trigonal Cd3ZnS3Te(11-20) (space group No. 156), 4.1 Å thin film by GGA-PBEsol → γ_surf 0.22 J m-2
ZrTaW14 (space group Cmmm), neutral W vacancy (site 2 of 6), 32-atom cell by BEEF-vdW → near-Fermi-level density of states (DOS, window half-width ≈ 0.4 eV) 0.544 states/eV per atom
Hf2AlC MAX phase (space group P63/mmc), (11-20) surface, 4.9 Å film by HSE12 (remark: doubtful: it includes the strain energy of another functional's geometry) → γ_surf 2.59 J m-2
orthorhombic Sc6NiZn5 (space group No. 65) by HISS → near-Fermi-level density of states (DOS, window half-width ≈ 0.4 eV) 0.455 states/eV per atom
monoclinic PdAuCu3 (space group No. 15) by SevenNet-l3i5 (machine-learned potential) → bulk modulus B_0 152 GPa
Mn2CuAs2O8 (space group P-1) by HSE12 (remark: doubtful) → electron band mass 4.98 m0
orthorhombic PbTe2(001) (space group No. 58), 4.7 Å thin film by r²SCAN → electron affinity 3.58 eV
tetragonal AgCu2Cl4 (space group No. 111), Zn on the Cu site (Zn_Cu), on 1 of 8 sublattice sites by r²SCAN (remark: doubtful) → substitutional energy -1.90 eV
orthorhombic ScPO4 (space group No. 63) by HSE06+BSE → binding energy E_b of the lowest-energy direct exciton 0.975 eV, spectral position of the lowest-energy bright exciton 4.793 eV, BSE refractive index at 589 nm 1.876
wurtz-stannite Li2CdGeS4(010), 13.6 Å thin film by HSE → electron affinity 3.14 eV
orthorhombic MnFe6CoB4 (space group No. 35), neutral B vacancy (V_B) (next to 2 B and 8 Fe), 36-site supercell, all Δμ = 0 relative to the elemental phases by r²SCAN → energy of formation 1.67 eV
Ta5Co (space group C2/m), (100) surface, 14.4 Å film by GGA-PBEsol → γ_surf 3.17 J m-2
orthorhombic Mn3FeCo4 (space group No. 25) by LDA (remark: doubtful: it includes the strain energy of another functional's geometry) → enthalpy of mixing ΔH_mix from the Pmm2 end members Mn3Fe5 and Mn3Co5 -9.994 meV atom⁻¹
trigonal CoPtCu4(10-10) (space group No. 164), 4.5 Å thin film by HSE → work function φ 4.63 eV
rhombohedral BaSnO3(11-20) (space group No. 148), 5.7 Å thin film by HSE12 (remark: doubtful: it includes the strain energy of another functional's geometry) → γ_surf 0.65 J m-2
CaAg5F8 (space group I-4), O substituting for F (2-fold site), 1 in 16 by LDA → near-Fermi-level density of states (DOS, window half-width ≈ 0.4 eV) 0.382 states/eV per atom
rhombohedral Ga2Al5Sb7 (space group No. 160), Pb on the Al site (Pb_Al) (site 3 of 5), x_Pb = 20% by N12 (remark: doubtful) → total spin magnetic moment of the cell 0.223 Bohr magnetons, maximum spin magnetic moment on a single atom 0.034 Bohr magnetons
Be2H3BO5 (space group P1), sheet, 1 layer by optPBE-vdW (remark: doubtful) → E_vac − E_VBM 4.52 eV
WMoSe2Te2 (space group Cm) by HSE06+D3 → cell length a 14.04 angstrom, cell parameter along the b axis 3.375 angstrom, lattice constant c 5.850 angstrom, density ρ 8.413 g cm⁻³, nearest-neighbor distance averaged over all atoms 2.572 angstrom, β (conventional cell) 99.37 deg
tetragonal Mg4Au3Ga(110) (space group No. 123), 9.3 Å thin film by r2SCAN+SOC → work function φ 3.96 eV
hexagonal Sc2Co3Si (space group No. 194) by r²SCAN (remark: doubtful: it includes the strain energy of another functional's geometry) → formation energy from the elements -0.50 eV atom⁻¹
hexagonal Ta2MoN3 (space group No. 187) by r²SCAN → cell length a 2.923 angstrom, lattice constant c 8.564 angstrom, density ρ 13.10 g cm⁻³, nearest-neighbor distance averaged over all atoms 2.207 angstrom, minimum interatomic distance 2.203 angstrom
CrCo3, slab model of the (0001) surface, roughly 8 angstroms thick by GGA-PBEsol (remark: doubtful) → near-Fermi-level density of states (DOS, window half-width ≈ 0.2 eV) 1.009 states/eV per atom, spin polarisation near the Fermi level -74.28 %, maximum spin magnetic moment on a single atom 1.917 Bohr magnetons
WGa2SbO8 (space group Cmmm) by r²SCAN (remark: doubtful: the cells may be in different spin or electronic states, so their differences needn't come from the stated change) → calculated band gap E_g 0.00 eV